Br2ClCuLi2 (space group P3m1, #156) | PET-OMAD-S (machine-learned potential) | lowest optical phonon frequency at Γ (imaginary shown as negative) -49.60 cm-1
CuPt-ordered AsIn2P | PBE | lowest optical phonon frequency at Γ (imaginary shown as negative) 47.54 cm-1